DFT results

formula	case	theory	remark	result
gaseous Mo(allyl)	name: (allyl)molybdenum	ωB97M-V//ωB97X-D3(BJ)	a ground state's spin is unsure	contribution of molybdenum 5s atomic orbitals to the molecular orbital holding the excess electron in the relaxed anion 56 %; contribution of molybdenum 4d atomic orbitals to the molecular orbital holding the excess electron in the relaxed anion 14 %; contribution of carbon 2p atomic orbitals to the molecular orbital holding the excess electron in the relaxed anion 5 %; share of the attached electron's orbital in the relaxed anion not accounted for by the isolated atoms' occupied shells 21 %; root-mean-square (RMS) radius of the orbital occupied by the extra electron in the geometry-optimized anion 2.7 Å
gaseous MoHCl	name: chlorohydridomolybdenum	ωB97M-V//ωB97X-D3(BJ)	-	contribution of molybdenum 5s atomic orbitals to the molecular orbital holding the excess electron in the relaxed anion 51 %; contribution of molybdenum 4d atomic orbitals to the molecular orbital holding the excess electron in the relaxed anion 46 %; root-mean-square (RMS) radius of the orbital occupied by the extra electron in the geometry-optimized anion 1.8 Å
gaseous Mo(PH3)	name: (phosphine)molybdenum	ωB97M-V//ωB97X-D3(BJ)	the ion is at best metastable	contribution of molybdenum 5s atomic orbitals to the molecular orbital holding the excess electron in the relaxed anion 82 %; contribution of molybdenum 4d atomic orbitals to the molecular orbital holding the excess electron in the relaxed anion 6 %; share of the attached electron's orbital in the relaxed anion not accounted for by the isolated atoms' occupied shells 8 %; root-mean-square (RMS) radius of the orbital occupied by the extra electron in the geometry-optimized anion 3.2 Å